Computed values

compound & case & functional & remark & result \\
\hline
amorphous InGaZnO$_{4}$ with 6.9 OH/nm² & band of the O-H stretch of weakly hydrogen-bonded OH bonded to Ga (one mode per cell) at the reacting site before the step O-GaMe2* + H2O → O-GaMe(OH)* + CH4 (earlier: GaMe3 binds at O-H and loses Me as CH4), 1.2 nm² cell & r2SCAN+rVV10 & not checked against measurements; one small patch, and a learned potential made the glass & infrared intensity (per cell, field normal to the surface) 1.4 km/mol \\
bare Rh(111) surface & band of the antisymmetric C-H stretch of CH3 bonded to Al (2 modes per cell) at the reacting site after the step AlMe3 → AlMe2* + Me*, 1.0 nm² cell & r2SCAN+rVV10 & not checked against measurements; the product may have lower forms & infrared intensity (per cell, field normal to the surface) 0.6 km/mol \\
(2×1)-reconstructed Ge(100) surface with each dimer capped by one OH and one H and all OH on the same side of the row & band of the Ge-O stretch of O bonded to Ge and Mo (mixed with the Mo-O stretch of O bonded to Ge and Mo; one mode per cell) at the reacting site after the step O-H* + MoO2Cl2 → O-MoO2Cl* + HCl, 1.3 nm² cell & DFT (PBEsol) & not checked against measurements; the product may have lower forms; rough, from few k-points & infrared intensity (per cell, summed over both in-plane directions) 7.2 km/mol \\
otherwise clean Si(111)-2×2 with adatoms & band of the bend of SiH bonded to four Si (mixed with the bend of GeH bonded to three Si; 2 modes per cell) at the reacting site before the step H* + H* → H2(g) (at an adatom and the nearest rest atom (Si-H and Ge-H)), 1.5 nm² cell & DFT (PBEsol) & not checked against measurements & infrared intensity (per cell, field normal to the surface) 0.0 km/mol \\
GaN(10-10) surface with each top-layer Ga capped by one NH$_{2}$ and each top-layer N by one H & band of the bend of NH bonded to Ga and Hf (one mode per cell) at the reacting site after the step N-H* + HfCl4 → N-HfCl3* + HCl, 1.0 nm² cell & DFT (PBEsol) & not checked against measurements; the product may have lower forms; rough, from few k-points & infrared intensity (per cell, summed over both in-plane directions) 170 km/mol \\
one-third dissociated H$_{2}$S monolayer on zinc-blende ZnS(110) (one molecule per surface Zn, fragments SH and H) & band of the less bonded S-H stretch of hydrogen-bonded SH2 bonded to Zn (the higher in wavenumber of 2 such; one mode per cell) at the reacting site after the step S-H* + SiMe3(NMe2) → S-SiMe3* + HNMe2, 1.2 nm² cell & DFT (PBEsol) & not checked against measurements; the product may have lower forms; rough, from few k-points & infrared intensity (per cell, summed over both in-plane directions) 850 km/mol \\
hydroxylated α-cristobalite SiO$_{2}$(101) (single silanols, 4.9 OH/nm²) & band of the bend of OH bonded to Si (2 modes per cell) at the reacting site before the step O-HfI3* + H2S → O-HfI2(SH)* + HI (earlier: HfI4 binds at O-H and loses I as HI), 1.6 nm² cell & DFT (PBEsol) & not checked against measurements & infrared intensity (per cell, field normal to the surface) 100 km/mol \\
bare Mo(110) surface & band of the scissor of CH2 bonded to two Mo and N (one mode per cell) at the reacting site after the step NMe2* → MeN=CH2* + H* (earlier: NMe2 is adsorbed alone), 1.1 nm² cell & DFT (PBEsol) & not checked against measurements; the product may have lower forms & infrared intensity (per cell, field normal to the surface) 0.7 km/mol \\